* NiRhScY (space group F-43m, #216), neutral scandium antisite on the rhodium site, 32 atoms per supercell: r²SCAN mean outward shift of the defect site's first shell of neighbours 0.130 Å, largest shift of a host atom 0.147 Å
* SnCoTi (space group Pnma, #62): optPBE-vdW (remark: doubtful: it includes the strain energy of another functional's geometry) formation energy -0.32 eV/atom
* MgSe2 (space group R-3m, #166), neutral selenium antisite on the magnesium site, 24-atom host supercell, Se-rich regime: PET-OMAD-S (machine-learned potential) (remark: doubtful: the cell's symmetry or starting geometry may have kept it from a lower structure) formation energy 1.30 eV
* Sn2Co2Cu (space group Pmma, #51): HSE06 (remark: doubtful) bulk modulus 112 GPa
* Si13C (space group Imm2, #44), phosphorus-on-silicon substitution (site 3 of 7), 3.85% P substitution: r²SCAN calculated gap between filled and empty levels 0.000 eV
* AlIrFeNb (space group F-43m, #216): LDA density of states within about 0.4 eV of the Fermi level 0.610 states/eV per atom, spin polarisation near the Fermi level 61.52 %, largest spin moment on one atom 0.962 μB
* rhombohedral bismuth, substitutional germanium impurity, 1 of 32 replaced: AM05 (remark: doubtful) density of states within about 0.4 eV of the Fermi level 0.260 states/eV per atom
* ScGaN2 (space group Cm), (010) surface, 6.7 Å film: SG4 ionization potential 4.14 eV
* Pt16BiSb (space group C2/m): r²SCAN formation energy -0.04 eV/atom
* GaIrO4 (space group I41md, #109), carbon-on-oxygen substitution (next to 2 Ga and 1 Ir), 12.5% C substitution: r²SCAN (remark: doubtful: the result may have an error that comes from the set-up or the analysis) mean distance from the doped site to its 3 nearest neighbours 2.099 Å
* Ge3Si (space group I-42d): r²SCAN+D3(BJ) formation energy 0.01 eV/atom
* HfZrNb2Sn2 (space group I4mm), (100) surface, 6.0 Å film: PBEsol density of states within about 0.2 eV of the Fermi level 1.299 states/eV per atom
* (110) InMgBa4 surface (space group P4/mmm, #123), d_slab = 9.0 Å: r²SCAN+SOC surface energy 0.40 J/m2
* (001) NiY2F8 surface (space group C2/m, #12), d_slab = 8.6 Å: PBEsol+DMFT largest lasting moment of a d shell in the paramagnet 1.935 μB, largest instantaneous moment of a d shell 1.952 μB
* In3S4 (space group I41/amd), Cr substituting for In (6-fold site), 1 in 12: MACE-MPA-0 (machine-learned potential) substitution energy -0.49 eV
* Pt2S3Se (space group P3m1, #156): r²SCAN+D3(BJ) lattice constant a 3.593 Å, lattice constant c 20.55 Å
* CaRh3O4 (space group Pm-3n), neutral Ca-on-Rh antisite, 32-atom cell, from the pure elements: TM (remark: doubtful: it includes the strain energy of another functional's geometry) formation energy -2.57 eV
* Cs2PdAuO4 (space group Amm2), neutral Pd vacancy, 32-atom cell, from the pure elements: r²SCAN+SOC (remark: doubtful: it includes the strain energy of another functional's geometry) formation energy 3.91 eV
* AlFe2Mn (space group I4/mmm, #139), gold-on-iron substitution, 1 of 16 replaced: mBEEF (remark: doubtful: the moment doesn't fit the electron count, so bands are partly filled on this k-mesh) net spin moment of the cell 1.311 μB, largest spin moment on one atom 2.806 μB
* triiron aluminide (space group Immm, #71): PBEsol magnetic moment 1.44 μB/atom [measured: Fe3Al (Fm-3m): saturation moment per atom = 1.3 μB]
* Co2Cu2Ag3Al (space group P4mm): EAM (force field) (remark: doubtful: it relaxed to a cell whose proportions differ from the given one's by over 8%) volume 14.5 Å³/atom
* NbPd2Al3 (space group P4/mmm), (101) surface, 14.1 Å film: PET-OMat-S (machine-learned potential) surface energy 1.64 J/m2
* (101) In5TiSc4 surface (space group P4/mmm, #123), d_slab = 9.3 Å: r²SCAN (remark: doubtful) surface energy 1.36 J/m2
* (11-20) Al2InScN4 surface (space group P3m1, #156), d_slab = 6.6 Å: LDA electron affinity 3.58 eV
* (10-10) Al3CrLa3Ge2 surface (space group P-62m, #189), d_slab = 12.4 Å: r²SCAN+rVV10 calculated band gap 0.00 eV
* (100) NiRhNb surface (space group Amm2, #38), d_slab = 13.5 Å: HSE06 calculated band gap 0.00 eV
* Mg15Sb (space group P-6m2, #187), neutral magnesium vacancy (site 5 of 5), 48 atoms per supercell: HSE06 density of states within about 0.4 eV of the Fermi level 0.346 states/eV per atom
* In4CuCa (space group P21/m, #11), neutral indium antisite on the copper site, 24 atoms per supercell, pure elements as reference: HSE06 (remark: doubtful: it includes the strain energy of another functional's geometry) formation energy 1.38 eV
* (001) SnZnCa surface (space group Pnma, #62), d_slab = 15.9 Å: r²SCAN+SOC (remark: doubtful: it includes the strain energy of another functional's geometry) surface energy 0.90 J/m2
* NbRh, (101) film, about 11 Å thick, with V for the outermost Nb: HSEsol density of states within about 0.2 eV of the Fermi level 0.520 states/eV per atom, spin polarisation near the Fermi level 15.07 %, largest spin moment on one atom 2.267 μB
* TiS3 (space group P21/m), Cr substituting for S (site 3 of 3), 1 in 24: r²SCAN net spin moment of the cell 4 μB, largest spin moment on one atom 3.069 μB
* Bi2ZnSr6 (space group P31m, #157): r²SCAN+rVV10 density of states within about 0.4 eV of the Fermi level 0.675 states/eV per atom